Calculated properties

With r²SCAN+rVV10 with HSE06 band edges, we obtain for Pca21 HfO2(210) on P2/c GdTaO4(001) (remark: 4f levels left out) a valence-band offset (HfO2 minus GdTaO4) of 1.04 eV and a conduction-band offset (HfO2 minus GdTaO4) of 1.48 eV.

Calculations on CuGaSe2(101) covered by Ag3AsS4(010) with r²SCAN+rVV10 with HSE06 band edges yield a valence-band offset (Ag3AsS4 minus CuGaSe2) of -0.612 eV and a conduction-band offset (Ag3AsS4 minus CuGaSe2) of -0.387 eV.

Calculations on Ba4Sb2O(101) covered by Cu2ZnGeS4(103), fit 2 with r²SCAN+rVV10 with HSE06 band edges yield a valence-band offset (Cu2ZnGeS4 minus Ba4Sb2O) of -0.437 eV and a conduction-band offset (Cu2ZnGeS4 minus Ba4Sb2O) of 0.269 eV.

Calculations on Ba2Bi2O5(10-1) covered by MgB4(100) with r²SCAN+rVV10 with HSE06 band edges yield a valence-band offset (MgB4 minus Ba2Bi2O5) of 3.22 eV and a conduction-band offset (MgB4 minus Ba2Bi2O5) of 1.16 eV.

With r²SCAN+rVV10 with HSE06 band edges, we obtain for La2SiO5(100) covered by SrWO4(112) a valence-band offset (SrWO4 minus La2SiO5) of -0.587 eV and a conduction-band offset (SrWO4 minus La2SiO5) of -0.879 eV.

With r²SCAN+rVV10 with HSE06 band edges, we obtain for Cu2MgSiSe4(010) covered by AlP(111)B, fit 2 a valence-band offset (AlP minus Cu2MgSiSe4) of -0.00667 eV and a conduction-band offset (AlP minus Cu2MgSiSe4) of 0.142 eV.

With r²SCAN+rVV10 with HSE06 band edges, we obtain for ZnSnF6(01-12) covered by Ca3BN3(110) a valence-band offset (Ca3BN3 minus ZnSnF6) of 5.99 eV and a conduction-band offset (Ca3BN3 minus ZnSnF6) of 0.954 eV.

With r²SCAN+rVV10 with HSE06 band edges, we obtain for P4/nmm Ba2OTe(001) on R3m InSe(0001) a valence-band offset (Ba2OTe minus InSe) of 0.825 eV and a conduction-band offset (Ba2OTe minus InSe) of 2.12 eV.

With r²SCAN+rVV10 with HSE06 band edges, we obtain for ZnPtF6(01-12) covered by KHoS2(10-14) (remark: 4f levels left out) a valence-band offset (KHoS2 minus ZnPtF6) of 3.29 eV and a conduction-band offset (KHoS2 minus ZnPtF6) of 2.20 eV.

With r²SCAN+rVV10 with HSE06 band edges, we obtain for F-43m LiZnP(110) on P42/mnm SnO2(100) a valence-band offset (LiZnP minus SnO2) of 3.03 eV and a conduction-band offset (LiZnP minus SnO2) of 2.03 eV.

Calculations on hexagonal MoTe2(0001) covered by RbTbSe2(0001), fit 2 with r²SCAN+rVV10 with HSE06 band edges (remark: 4f levels left out) yield a valence-band offset (RbTbSe2 minus MoTe2) of 0.833 eV and a conduction-band offset (RbTbSe2 minus MoTe2) of 2.16 eV.

Calculations on cubic ZnS(110) covered by TiO2(101) (I41/amd) with r²SCAN+rVV10 with HSE06 band edges yield a valence-band offset (TiO2 minus ZnS) of -2.12 eV and a conduction-band offset (TiO2 minus ZnS) of -1.93 eV.

With r²SCAN+rVV10 with HSE06 band edges, we obtain for R-3m KBiS2(10-14) on F-43m InP(100), fit 2 a valence-band offset (KBiS2 minus InP) of -1.23 eV and a conduction-band offset (KBiS2 minus InP) of -0.921 eV.

Calculations on Cs2Se3(010) covered by orthorhombic perovskite BaTiO3(100) with r²SCAN+rVV10 with HSE06 band edges yield a valence-band offset (BaTiO3 minus Cs2Se3) of -2.01 eV and a conduction-band offset (BaTiO3 minus Cs2Se3) of -0.132 eV.

With r²SCAN+rVV10 with HSE06 band edges, we obtain for Ba2NF(01-12) covered by SrTe(100), fit 2 a valence-band offset (SrTe minus Ba2NF) of -1.95 eV and a conduction-band offset (SrTe minus Ba2NF) of -1.59 eV.

Calculations on Ca3BiN(110) covered by Na2Te(110) with r²SCAN+rVV10 with HSE06 band edges yield a valence-band offset (Na2Te minus Ca3BiN) of -2.34 eV and a conduction-band offset (Na2Te minus Ca3BiN) of -0.325 eV.

With r²SCAN+rVV10 with HSE06 band edges, we obtain for P63/mmc MgMoN2(0001) on P6322 BaAl2O4(0001) a valence-band offset (MgMoN2 minus BaAl2O4) of 4.88 eV and a conduction-band offset (MgMoN2 minus BaAl2O4) of 0.520 eV.

With r²SCAN+rVV10 with HSE06 band edges, we obtain for tetragonal BaTiO3(210) covered by CaB2O4(001) a valence-band offset (CaB2O4 minus BaTiO3) of -0.909 eV and a conduction-band offset (CaB2O4 minus BaTiO3) of 3.03 eV.

Calculations on Fd-3m ZnRh2O4(111) on Pnma BaCO3(001) with r²SCAN+rVV10 with HSE06 band edges yield a valence-band offset (ZnRh2O4 minus BaCO3) of 1.57 eV and a conduction-band offset (ZnRh2O4 minus BaCO3) of -1.76 eV.

With r²SCAN+rVV10 with HSE06 band edges, we obtain for trigonal Pr2O3(01-11) covered by AgAlTe2(110) (remark: 4f levels left out) a valence-band offset (AgAlTe2 minus Pr2O3) of 2.25 eV and a conduction-band offset (AgAlTe2 minus Pr2O3) of -0.983 eV.

Calculations on Ba2NF(10-14) covered by GdScO3(001) with r²SCAN+rVV10 with HSE06 band edges (remark: 4f levels left out) yield a valence-band offset (GdScO3 minus Ba2NF) of -1.84 eV and a conduction-band offset (GdScO3 minus Ba2NF) of 2.61 eV.

Calculations on InP(110) covered by Lu2O3(110) with r²SCAN+rVV10 with HSE06 band edges yield a valence-band offset (Lu2O3 minus InP) of -1.89 eV and a conduction-band offset (Lu2O3 minus InP) of 2.44 eV.

With r²SCAN+rVV10 with HSE06 band edges, we obtain for CdO(100) covered by MoO3(100) a valence-band offset (MoO3 minus CdO) of -1.49 eV and a conduction-band offset (MoO3 minus CdO) of 0.835 eV.

Calculations on MoSe2(0001) covered by LaSeF(0001) with r²SCAN+rVV10 with HSE06 band edges yield a valence-band offset (LaSeF minus MoSe2) of -1.48 eV and a conduction-band offset (LaSeF minus MoSe2) of -0.432 eV.